Computed values

Task: estimate the PET-OMAD-S+D3(BJ) (machine-learned potential) result for AgAuCl4 (silver tetrachloroaurate) (C2/m, #12) (+1.5% uniaxial strain along [001]).
Answer: E_strain 0.594 meV/atom and uniaxial stress (tension positive) 0.521 GPa

Q: What does PBEsol+DMFT give for FeCoSe (P-3m1, #164)?
A: The theoretical band gap is 0.0 eV.

Q: What does PBE0-1/3+SOC give for Rb2I3BrF2 (Pmm2, #25)?
A: The theoretical band gap is 3.4 eV.

Q: What does r2SCAN give for ZnAl3AsSe4 (P1, #1)?
A: The theoretical band gap is 2.9 eV.

Task: estimate the PET-OMAD-S (machine-learned potential) result for ZrNbGa (I4/mmm, #139) (+3% uniaxial strain along [110]).
Answer: E_strain 9.967 meV/atom and uniaxial stress (tension positive) 5.596 GPa

Q: What does PBEsol give for ordered GaAs0.2Sb0.8 (I-4, #82) (remark: doubtful: the gap is so narrow that the bands may be crossed or inverted)?
A: The theoretical min. direct gap is 0.056 eV.
In the lab, GaAs0.2Sb0.8 (alloy, F-43m) shows a band gap of 0.68 eV (polycrystal, 300 K, optical).

Q: What does rev-vdW-DF2 give for NbMoSe4 (P-3m1) (+0.75% uniaxial strain along [11-20])?
A: The average DOS within approximately ±0.4 eV of the Fermi level is 0.413 states/eV per atom, the E_strain is 0.460 meV/atom and the uniaxial stress (tension positive) is 1.038 GPa.

Task: estimate the HISS result for BaAu2SnTe3Se (P1, #1).
Answer: theoretical min. direct gap 1.486 eV and harmonic mean of the directional hole effective masses 0.561 m_e

Task: estimate the PET-OMat-S (machine-learned potential) result for Ti6CrOsRu4 (Immm, #71).
Answer: volume 15 Å^3/atom

Task: estimate the PBEsol result for BeZn2SeTe2 (P3m1, #156).
Answer: theoretical band gap 0.9 eV

Task: estimate the LDA result for KBrF6 (potassium hexafluorobromate(V)) (R-3m, #166).
Answer: theoretical band gap 3.7 eV

Task: estimate the PET-OMAD-S (machine-learned potential) result for PbGe3 (P3m1, #156) (remark: without LO-TO splitting).
Answer: maximum zone-center phonon frequency (no LO-TO splitting) 278 cm-1

Q: What does HSE06 give for Ta2Sn2S7Se (P3m1, #156) (at 1 GPa)?
A: The theoretical band gap is 0.0 eV.

Task: estimate the MACE-MPA-0 (machine-learned potential) result for CoGaGe (P4/nmm) (+2.4% biaxial strain in the (001) plane).
Answer: volume 15 Å^3/atom

Q: What does PET-OMat-S (machine-learned potential) give for Ti3Rh2Cu2Al (Pmm2)?
A: The volume is 15 Å^3/atom.

Q: What does LDA give for BaSrLaBiO6 (Cm, #8)?
A: The electron effective mass m* is 0.50 m_e.

Task: estimate the PET-OMat-S (machine-learned potential) result for Eu3SnZnTe5 (R3m, #160).
Answer: volume 33 Å^3/atom

Q: What does MACE-MPA-0 (machine-learned potential) give for Cr13CoIr2 (P4/mmm) (on the lattice of Fe13CoIr2)?
A: The bulk modulus K is 165 GPa.

Q: What does r²SCANh give for Ca4Al2Ge2AsP (Pm, #6)?
A: The lowest photon energy hν with α ≥ 10 μm⁻¹ is 2.126 eV, the R at 589 nm is 36.74 %, the refractive index at 589 nm is 4.027, the refractive index at 193 nm is 1.296 and the extinction coefficient k at 193 nm is 2.169.

Task: estimate the MACE-MPA-0 (machine-learned potential) result for Sr3MgO4 (Pm-3m, #221).
Answer: bulk modulus K 90 GPa

Q: What does MACE-MPA-0 (machine-learned potential) give for Cd5Pb3S7Te (Cm, #8)?
A: The heat of formation is -0.5 eV atom⁻¹.

Q: What does HSE06 give for LiCuAg3Zn4 (Imm2)?
A: The theoretical band gap is 0.0 eV.

Q: What does HSE06 give for Sr4Pd8Bi3Sb (Fmm2) (+3% biaxial strain in the (010) plane, other dimensions held)?
A: The average DOS within approximately ±0.4 eV of the Fermi level is 0.296 states/eV per atom, the E_strain is 15.37 meV/atom and the mean in-plane normal stress in the tension-positive convention is 3.107 GPa.

Task: estimate the BLYP result for TaRhCoZn (I-4m2, #119).
Answer: theoretical band gap 0.0 eV